Calculated properties

| Compound | Symmetry | Method | Remark | Result |
|---|---|---|---|---|
| ordered Ta0.0625Nb0.9375 | Cmmm | r²SCAN | - | ε″ (interband, 0.5 eV) 15; ε″ (interband, 0.75 eV) 6.8; ε″ (interband, 1 eV) 7.8; ε″ (interband, 1.25 eV) 11; ε″ (interband, 1.5 eV) 13; ε″ (interband, 2 eV) 17 |
| CaPtZn | Pnma | r²SCAN | - | ε″ (interband, 3 eV) 10; ε″ (interband, 5 eV) 4.5 |
| Ba1 H2 S2 | P-3m1 | r²SCAN+rVV10 shifted to the HSE06 gap | - | long-wavelength limit of the optical refractive index n∞ 1.80; electronic contribution to the dielectric constant 3.24; refractive index n (λ = 589 nm) 1.85; long-wavelength Δn 0.048; birefringence Δn at 589 nm 0.063; Abbe number 25 |
| Ag4 F10 Pu1 | I4/m | HSE06 | - | calculated band gap 0.29 eV |
| Hf1 Ti2 Zn3 | P-3m1 | r²SCAN | - | wavelength of the dip in reflectivity 450 nm; R_min at the reflectivity dip 47 % |
| Fe1 Hf1 Ti1 | Imma | r²SCAN | - | stiffness matrix element C11 255 GPa; stiffness matrix element C12 73.7 GPa; stiffness matrix element C13 69.1 GPa; stiffness matrix element C22 192 GPa; stiffness matrix element C23 108 GPa; stiffness matrix element C33 163 GPa |
| Ge4 Ir3 Rh1 Sr2 | P-4m2 | r²SCAN | metallic, and in good metals electrons carry most of the heat | B/G 2.91; speed of longitudinal sound waves 4.36 km s⁻¹; speed of sound (transverse waves) 2.12 km s⁻¹; Debye-averaged speed of sound 2.38 km s⁻¹; θ_Debye 266 K; κ_min 0.68 W/m·K |
| As4 Ba2 La1 Pa1 | P2/m | HSE06 | - | calculated direct gap Eg^dir 0.60 eV; calculated SOC-corrected band gap 0.44 eV; calculated lowest direct energy gap with spin–orbit effects 0.50 eV |
| Mg2 Rh1 | I4/mmm | r²SCAN | - | calculated band gap 0.00 eV |
| Hf2 Ni1 Pt5 | Pbam | r²SCAN | - | ε′(633 nm) 16; Im(ε) at 633 nm 36 |
| Mn2 Nb3 O12 V1 | Pc | r²SCAN+U | - | magnetization M 0.56 μB per atom |
| Ag2 Ga1 Ge1 Te4 | I-4 | r²SCAN+rVV10 | - | stiffness matrix element C11 56.1 GPa; stiffness matrix element C12 42.7 GPa; stiffness matrix element C13 40.0 GPa; stiffness matrix element C33 52.2 GPa; stiffness matrix element C44 6.1 GPa; stiffness matrix element C66 11.8 GPa |
| Ca2 N2 Ni3 | Cmce | r²SCAN | - | ⟨V_Bader⟩(Ca) 13.7 Å3; ⟨V_Bader⟩(Ni) 18.7 Å3; ⟨V_Bader⟩(N) 12.2 Å3 |
| F1 O4 P1 Pu1 | Pnma | HSE06 | - | calculated band gap 2.93 eV |
| Br4 Cs2 I2 Pd1 | I4/mmm | r²SCAN+rVV10 | - | stiffness matrix element C11 25.8 GPa; stiffness matrix element C12 20.7 GPa; stiffness matrix element C13 5.6 GPa; stiffness matrix element C33 50.2 GPa; stiffness matrix element C44 5.6 GPa; stiffness matrix element C66 18.7 GPa |
| Mn3 Ni4 Zr2 | C2/m | r²SCAN | - | Ni quadrupolar coupling magnitude 11.7 MHz; highest NQR transition frequency for Ni 6.22 MHz |
| Ca2 In1 Pd3 | R-3m | r²SCAN | - | g(EF) 0.45 per eV per atom |
| Br8 Cs2 Ge3 | C2/m | r²SCAN+SOC | - | SOC-induced valence-band spin splitting 0.00 meV; linear-in-k valence-band spin-splitting parameter 0.00 eV Å; spin-splitting energy ΔE (CB) 0.00 meV; linear spin-splitting coefficient of the conduction band 0.00 eV Å |
| Al1 Ba2 Mg3 Sn4 | P-4m2 | r²SCAN | - | CIELAB lightness L* 77; a* -2; b* -5; chroma (C*ab) 6 |
| Ag2 Mg1 Np1 S4 | P2/m | HSE06 | - | calculated direct gap Eg^dir 1.88 eV |
| Fr1 Ga9 K2 | I-4m2 | r²SCAN | - | conduction-band effective mass 0.44 mₑ |
| C2 Ca1 Co1 Fe1 | I-4m2 | r²SCAN | - | average volume per atom 11.5 Å^3/atom |
| Sc5HfPt6 | Immm | r²SCAN | - | C_abs/V of a small sphere in water (400–700 nm) 31 μm²/μm³; C_abs/V of a small sphere in water (700–1350 nm) 5.9 μm²/μm³ |
| Fe3 O8 Rh1 Zn2 | R-3m | r²SCAN+U | - | 3d orbital population per Zn atom (occupied states) 9.9; DOS-weighted average of E − E_VBM over occupied Zn 3d states -5.37 eV; 3d orbital population per Fe atom (occupied states) 5.6; DOS-weighted average of E − E_VBM over occupied Fe 3d states -6.46 eV; 4d orbital population per Rh atom (occupied states) 7.3; DOS-weighted average of E − E_VBM over occupied Rh 4d states -2.12 eV |
| MnNi4Au | F-43m | r²SCAN | - | plasma frequency 4.77 eV; √⟨v_F²⟩ 3.51 ×10⁵ m/s; product of resistivity and mean free path 10.4 ×10⁻¹⁶ Ω m²; charge-current spin polarization Pj 57 % |
| C17H13BF4N2O3 | P-1 | r²SCAN+rVV10 | - | calculated band gap 1.96 eV |
| CuSbS2 | Cc | r²SCAN | - | DOS-weighted average of E − E_VBM over occupied S 3p states -3.69 eV |
| In1 Nb1 Rh1 | P6_3/mmc | r²SCAN | - | 5p orbital population per In atom (occupied states) 2.2; normalized first moment of the occupied In 5p projected density of states about EF -3.40 eV |
| Mg3Ga6Al | Immm | r²SCAN | - | width of the hyperbolic region 0.00 eV; mean interband ε″ (800–2500 nm) 84 |
| Ge1 Pt6 Rh1 | Fmmm | r²SCAN | - | formation energy -0.10 eV atom⁻¹ |
| Sr3Zn4Al4 | I-43m | r²SCAN | - | plasma frequency 4.03 eV; √⟨v_F²⟩ 6.25 ×10⁵ m/s; product of resistivity and mean free path 19.5 ×10⁻¹⁶ Ω m² |
| Li2 Mn1 O8 P2 V1 | P2_1/m | r²SCAN+U | - | highest spin moment in any atom-centred sphere 4.24 μ_B |